First-principles data

With DFT-r2SCAN, we obtain for BaNb5O13 (Pbcm) a density of states at the Fermi energy of 0.12 per eV per atom.
Calculations on LaRh4Sn6 (I-42m) with DFT-r2SCAN yield a density of states at the Fermi energy of 0.34 per eV per atom.